{"formula": "orthorhombic titanium disilicide (TiSi2)", "sg": "Cmcm", "case": "off-center substitutional F at the Si site, Si 4c site with nearest-neighbor Si at 2.51 Å", "xc": "DFT (PBEsol)", "remark": "not checked against measurements", "formation energy relative to the most stable F site in the extreme Ti-rich limit, where a native defect has zero formation energy [eV]": 0.20, "formation energy relative to the most stable F site in the extreme Si-rich limit, where a native defect has zero formation energy [eV]": 1.32, "defect formation energy relative to the lowest-energy F site, with chemical potentials halfway between their extremes [eV]": 0.20}
{"formula": "cubic gold (Au)", "sg": "Fm-3m", "case": "F interstitial", "xc": "r2SCAN meta-GGA", "remark": "not checked against measurements", "ΔE_f relative to the most stable F site [eV]": 0.78}
{"formula": "RhAl", "sg": "Pm-3m", "case": "F on Al's site", "xc": "DFT (PBEsol)", "remark": "not checked against measurements", "formation energy relative to the most stable F site in the extreme Rh-rich limit, where a native defect has zero formation energy [eV]": 0.00, "formation energy relative to the most stable F site in the extreme Al-rich limit, where a native defect has zero formation energy [eV]": 3.07, "defect formation energy relative to the lowest-energy F site, with chemical potentials halfway between their extremes [eV]": 1.23}
{"formula": "cubic aluminium (Al)", "sg": "Fm-3m", "case": "F interstitial", "xc": "RPBE", "remark": "not checked against measurements", "ΔE_f relative to the most stable F site [eV]": 0.28}